## Li$_3$YAs$_2$ (space group P$\bar{3}$m1), (11$\bar{2}$0) facet, 12.6 Å slab
r2SCAN+SOC results
surface energy γ: 0.9 J m-2

## SrLaO4 (space group Cm), (010) surface, 6.1 Å film
r²SCAN results
surface energy γ: 0.8 J m-2

## RbTlAu$_2$I$_4$ (space group I222), (010) facet, 4.3 Å slab
r2SCAN+rVV10 results
surface energy γ: 0.2 J m-2

## Cr$_4$AlTe$_8$ (space group F$\bar{4}$3m), (001) facet, 5.5 Å slab
MACE-MPA-0 (machine-learned potential) results
surface energy γ: 0.2 J m-2

## CaCo$_4$Sn$_6$ (space group I$\bar{4}$2m), (001) facet, 9.3 Å slab
HSE results
remark: doubtful: it includes the strain energy of another functional's geometry
surface energy γ: 1.2 J m-2

## Pb$_5$S$_3$SeTe (space group Imm2), (100) facet, 4.3 Å slab
HSE results
remark: doubtful: it includes the strain energy of another functional's geometry
surface energy γ: 0.2 J m-2

## Nb5Mo (space group P4/mmm), (110) surface, 6.9 Å film
HISS results
remark: doubtful: it includes the strain energy of another functional's geometry
surface energy γ: 2.6 J m-2

## BaTeS$_3$ (space group Pnma), (001) facet, 11.0 Å slab
WC results
remark: doubtful: it includes the strain energy of another functional's geometry
surface energy γ: 0.3 J m-2

## Zr3Mn2Au (space group P4/mmm), (110) surface, 8.9 Å film
r²SCAN results
remark: doubtful
surface energy γ: 1.0 J m-2

## LaYRhCu (space group F$\bar{4}$3m), (110) facet, 7.4 Å slab
r2SCAN+SOC results
surface energy γ: 1.0 J m-2

## Ba2PbF6 (space group Immm), (100) surface, 8.6 Å film
r²SCAN results
surface energy γ: 0.4 J m-2

## tetragonal zircon bismuth vanadate (space group I4$_1$/amd), (100) facet, 11.0 Å slab
LDA results
remark: doubtful: it includes the strain energy of another functional's geometry
surface energy γ: 0.6 J m-2